{"formula": "ScAgTe2", "sg": "P2/m", "case": "neutral Ag on the Te site (site 2 of 2), 32 atoms per supercell", "xc": "HSE06", "calculated widest band gap in the vicinity of the Fermi level [eV]": 1.268, "calculated energy separation between the highest filled and lowest empty states [eV]": 0.000}
{"formula": "PdZn3", "sg": "I4/mmm", "xc": "optPBE-vdW", "density of states N(E) averaged over approximately EF ± 0.4 eV [states/eV per atom]": 0.233}
{"formula": "Ti3InS6(11-20)", "sg": "R-3", "case": "11.6 Å thick film", "xc": "HSE06", "remark": "doubtful: it includes the strain energy of another functional's geometry", "surface energy γ [J/m^2]": 0.34}
{"formula": "ordered Zr0.8Ti0.2C", "sg": "I4/mmm", "xc": "r²SCAN", "average volume per atom [Å³/atom]": 12.6}
{"formula": "Y5HfP6", "sg": "C2/m", "xc": "optB88-vdW", "density of states N(E) averaged over approximately EF ± 0.4 eV [states/eV per atom]": 0.183}
{"formula": "Ta12SnAu3", "sg": "Fm-3", "xc": "r²SCAN", "average volume per atom [Å³/atom]": 17.9}
{"formula": "cadmium diarsenide(100)", "sg": "P2_1/c", "case": "9.6 Å thick film", "xc": "LDA", "CBM depth below vacuum [eV]": 3.90}
{"formula": "Y4ScSb5", "sg": "I4/m", "xc": "GGA-PBEsol", "formation enthalpy [eV per atom]": -1.15}
{"formula": "VOF3", "sg": "Cmc21", "case": "sheet, 1 layer", "xc": "rVV10", "cleaving energy [J/m^2]": 0.29}
{"formula": "TaCrGaC", "sg": "P-6m2", "case": "neutral H interstitial defect, 32-atom cell, chemical potentials of the pure elements", "xc": "GAM", "remark": "doubtful: it includes the strain energy of another functional's geometry", "formation energy [eV]": 0.71}
{"formula": "Hf2CrIr", "sg": "P4/mmm", "xc": "HSE06", "density of states N(E) averaged over approximately EF ± 0.4 eV [states/eV per atom]": 0.404, "spin polarization around the Fermi energy [%]": -61.67, "G_VRH [GPa]": 87.84, "Young's modulus (Voigt–Reuss–Hill average) [GPa]": 223.5, "single-crystal elastic constant C11 [GPa]": 244.2, "single-crystal elastic constant C12 [GPa]": 127.2}
{"formula": "CaFeO2Cl(100)", "sg": "C2/m", "case": "9.4 Å thick film", "xc": "r²SCAN", "remark": "not the ground state", "valence band maximum below the vacuum level [eV]": 5.42}
{"formula": "Pd2Ge", "sg": "P31m", "case": "Pb-on-Ge substitution (site 1 of 2), site fraction 1/9", "xc": "OFR2", "remark": "doubtful: it includes the strain energy of another functional's geometry", "energy of substitution [eV]": 1.62}
{"formula": "IrNi4", "sg": "I4/m", "xc": "GGA-PBEsol", "average volume per atom [Å³/atom]": 11.1}
{"formula": "MgZr2Ti", "sg": "P4/mmm", "case": "neutral Zr on the Ti site, 36 atoms per supercell", "xc": "SOGGA", "density of states N(E) averaged over approximately EF ± 0.4 eV [states/eV per atom]": 0.956}
{"formula": "TiWB2(110)", "sg": "Amm2", "case": "5.5 Å thick film", "xc": "GGA-PBEsol", "E_vac − EF [eV]": 4.46}